Calculations on the elementary step HCOOH* → COOH* + H* over Ru(0001) in the presence of 1.3 adsorbed PhEt molecules per nm² (1.59 nm² cell, PhEt: ethylbenzene) with rev-vdW-DF2 (remark: this method missed its lab check on clean surfaces' barriers; the clean surface's cell may differ in width) yield a ΔETS relative to the clean surface (gas-phase reference for both) of 0.11 eV. Calculations on the reaction Rh(CH2CHCHCH2)(Cp)* → Rh(CH2CHCCH2)(Cp)* + H* on Rh(211) precovered with 11.2 H per nm² (slab area 1.78 × 10⁻¹⁴ cm² per cell) with rev-vdW-DF2 (remark: this method missed its lab check on clean surfaces' barriers; it binds differently on the clean surface) yield a ΔETS relative to the clean surface (gas-phase reference for both) of 0.58 eV. With optB88-vdW//rev-vdW-DF2, we obtain for the reaction MoO2(acac)2* → MoO(acac)2* + O* on Mo(110) precovered with 3.4 C2H5 per nm² (1.75 nm² cell, acac: acetylacetonate) (remark: the same calculation in rev-vdW-DF2 missed its lab check on clean surfaces' barriers; it binds differently on the clean surface) a ΔETS relative to the clean surface (gas-phase reference for both) of 1.23 eV. Calculations on dissociation of adsorbed HCl into Cl* and H* on Ir(111) at a Cl precoverage of 6.8 nm⁻² (slab area 1.03 × 10⁻¹⁴ cm² per cell) with r2SCAN+rVV10//rev-vdW-DF2 (remark: the same calculation in rev-vdW-DF2 missed its lab check on clean surfaces' barriers; it binds differently on the clean surface) yield a ΔETS relative to the clean surface (gas-phase reference for both) of 0.04 eV. Calculations on the reaction Ni(acac)2* → Ni(CH3C(O)CC(CH3)O)(acac)* + H* on Al/Ni-terminated NiAl(110) precovered with 1.8 acac per nm² (1.64 nm² cell, acac: acetylacetonate) with rev-vdW-DF2 (remark: this method missed its lab check on clean surfaces' barriers; it binds differently on the clean surface) yield a ΔETS relative to the clean surface (gas-phase reference for both) of -0.67 eV. Calculations on the surface reaction Al(C2H5)3(a) → Al(C2H5)2(a) + C2H5(a) on Al-terminated θ-CuAl2(001) in the presence of preadsorbed Cl (8.2 atoms nm⁻²) (slab area 1.46 × 10⁻¹⁴ cm² per cell) with RPBE//rev-vdW-DF2 (remark: the surface itself rearranges; it binds differently on the clean surface) yield a ΔETS relative to the clean surface (gas-phase reference for both) of 1.06 eV. With rev-vdW-DF2, we obtain for the reaction Si2H6* → SiH3SiH2* + H* on Si-terminated tetragonal MoSi2(112) precovered with 4.0 N(CH3)2 per nm² (slab area 1.24 × 10⁻¹⁴ cm² per cell) (remark: this method missed its lab check on clean surfaces' barriers; the barrier may be too high, as the path starts above the reactants' lowest state; the saddle is mainly another motion than the bond's breaking; it binds differently on the clean surface) a ΔETS relative to the clean surface (gas-phase reference for both) of 0.67 eV. Calculations on the reaction RuO4* → RuO3* + O* on Al-terminated RuAl(100) precovered with 16.7 O per nm² (slab area 1.07 × 10⁻¹⁴ cm² per cell) with RPBE//rev-vdW-DF2 (remark: the layer has a lower arrangement that the search missed; the surface itself rearranges; the layer rearranges into a lower form than its reference; a reactant or product has no intact minimum; it binds differently on the clean surface) yield a ΔETS relative to the clean surface (gas-phase reference for both) of 3.52 eV.